First-principles data

Sn2OF2 [C2/m] was studied in r²SCAN+rVV10, where its high-frequency edge of the phonon DOS equals 675 cm-1, its ⟨ω_ph⟩ equals 214 cm-1, its Debye temp. (from avg. phonon frequency) equals 411 K, its max. phononic bandgap width equals 42 cm-1, its zero-point vibrational energy (ZPVE) equals 39.9 meV per atom and its c_V(298 K) equals 0.380 J/g·K.

Within r²SCAN+U, cobalt gallium aluminum oxide (CoGaAlO4) [P4_1] is found to have a high-frequency edge of the phonon DOS of 755 cm-1, a ⟨ω_ph⟩ of 413 cm-1, a Debye temp. (from avg. phonon frequency) of 792 K, a max. phononic bandgap width of 0 cm-1, a zero-point vibrational energy (ZPVE) of 76.7 meV per atom and a c_V(298 K) of 0.568 J/g·K.

C8H10O8P2U [P2_1/c] was studied in r²SCAN+rVV10, where its high-frequency edge of the phonon DOS equals 3197 cm-1, its highest LO phonon frequency at Γ equals 3191 cm-1, its ⟨ω_ph⟩ equals 974 cm-1, its Debye temp. (from avg. phonon frequency) equals 1868 K, its max. phononic bandgap width equals 1404 cm-1 and its zero-point vibrational energy (ZPVE) equals 181.1 meV per atom.

PbSbF7 [P-1] was studied in r²SCAN+rVV10, where its high-frequency edge of the phonon DOS equals 695 cm-1, its highest LO phonon frequency at Γ equals 695 cm-1, its ⟨ω_ph⟩ equals 278 cm-1, its Debye temp. (from avg. phonon frequency) equals 534 K, its max. phononic bandgap width equals 171 cm-1 and its zero-point vibrational energy (ZPVE) equals 51.8 meV per atom.